DFT results

1. MgGeO3 (space group Pnma): HSE06 with spin-orbit coupling offset of the lowest direct bandgap above the fundamental bandgap (HSE06 hybrid functional with spin–orbit interaction) 0.00 eV, decrease in the HSE06 bandgap on including SOC 0.00 eV
2. rhombohedral ZnFe9 (space group R-3m): r²SCAN atomic volume 11.9 Å3/atom
3. trigonal GaIn17Au6Ni3 (space group P31m): r²SCAN formation energy per atom -0.27 eV atom⁻¹
4. (13-41)-oriented rhombohedral Ag3Ba4Si20 surface (space group R3c): r²SCAN surface energy γ 0.92 J/m²
5. orthorhombic SnMnO4 (space group Cmmm): r²SCAN+U modulus of rigidity (G) 110 GPa, E-modulus 283 GPa
6. rhombohedral Al3CuHfLu (space group R3m): r²SCAN root-mean-square Fermi speed ⟨v_F²⟩^(1/2) 4.44 10⁵ m/s, intraband plasma frequency for a-axis polarisation 4.14 eV, plasma frequency for light polarized along b 4.14 eV, plasma frequency for light polarized along c 4.38 eV
7. (001)-oriented tetragonal Pb2Ba3O3 surface (space group I4/mmm): the study of adsorption in HSE06 (starting from r²SCAN+rVV10's structures) (remark: on one of two sides that nearly tie) energy of hydrogen adsorption with the Heyd–Scuseria–Ernzerhof (HSE06) functional 0.69 eV
8. Rb4Sr2ZrNbO7N (space group Pc): r²SCAN+U ΔSCF, scaled to measurement estimated position of the lowest-energy 4f–5d absorption of trivalent cerium 2.11 eV
9. CuAl2-type Cr2B: GGA-PBEsol mass density 6.96 g cm⁻³, E_compound − E_competing phases -6 meV per atom, DOS(EF) 0.85 per eV per atom; vs experiment: density 6.53 g/cm³ (tetragonal)
10. (010)-oriented monoclinic Na23Sb7S31 surface (space group C2): r²SCAN surface energy γ 0.26 J/m²
11. cubic In2Si2O7 (space group Fd-3m): r²SCAN calculated Eg (direct) 3.17 eV
12. monoclinic PtGe3O8 (space group C2/c): an optimally tuned hybrid with spin-orbit coupling calculated E_gap 4.18 eV
13. monoclinic GaAlO3 (space group C2/m), ion: O, by: vacancy, directions: 1: a learned potential (on structures that it relaxed and DFT didn't) diffusion barrier of oxygen vacancies along the easiest route, computed with a machine-learning force field (MLFF) 1.48 eV
14. monoclinic Zn15Ni13Co2O32H2 (space group Cm): r²SCAN+U formation energy per atom -1.37 eV atom⁻¹
15. 211 MAX phase AlZr2C: r²SCAN atomic volume 17.4 Å3/atom
16. hexagonal Rh2Ni2As5 (space group P-6m2): r²SCAN formation energy per atom -0.33 eV atom⁻¹
17. rhombohedral Be6KI13 (space group R-3): r²SCAN+rVV10 mass density 4.15 g cm⁻³, E_compound − E_competing phases 79 meV per atom, cohesive energy (E_coh) 2.83 eV atom⁻¹
18. Cs2Na10Pt13Cu10 (space group C2/m): r²SCAN atomic volume 19.0 Å3/atom
19. NdThTaSiO8 (space group C2): r²SCAN atomic volume 12.8 Å3/atom
20. (110)-oriented tetragonal SnGe25Si14 surface (space group P-4): r²SCAN (remark: may be polar) surface energy γ 1.32 J/m²
21. rhombohedral Sc2HfC2Bi2 (space group R-3m): r²SCAN+D4 interlayer sliding barrier 0.67 meV/Å², barrier height for layer gliding (at the higher-barrier gap where there are two) 0.67 meV/Å²
22. tetragonal InOs4TaHf2 (space group P4/mmm): LDA net magnetization 0.00 Bohr magnetons per atom
23. rhombohedral TiGa2Li2GeO8 (space group R3): HSE calculated E_gap 5.61 eV
24. Zn2AsBr (space group Pna21): r²SCAN+rVV10 atomic volume 24.5 Å3/atom